PET-OMAD-S (machine-learned potential) run on rhombohedral MgCdO₂ (R-3m, no. 166), +1.6% equibiaxial strain in (0001) finished: volume = 11 Å³/atom
PET-OMAD-S (machine-learned potential) run on rhombohedral HfSeH₂ (R3m, no. 160) finished: formation energy = -0.8 eV/atom
MS2 run on monoclinic AlIn₃PAsSb₂ (Cm, no. 8) (remark: doubtful: it includes the strain energy of another functional's geometry) finished: formation energy = -0.2 eV/atom
BEEF-vdW run on orthorhombic Zr₃CN₂ (Immm, no. 71) finished: volume = 13 Å³/atom
PET-OMat-S (machine-learned potential) run on HfPtNiCu (F-43m) (remark: without LO-TO splitting) finished: highest zone-center phonon frequency = 172 cm-1
PET-OMAD-S (machine-learned potential) run on rhombohedral InGa₃Al₃P₇ (R3m, no. 160) finished: formation energy = -0.4 eV/atom
GGA-PBEsol run on Mg4InGaP2N8 (Pm) finished: mean electron effective mass = 0.30 m_e
CAM-B3LYP run on MgHg2S3 (P3m1) finished: bulk modulus = 61 GPa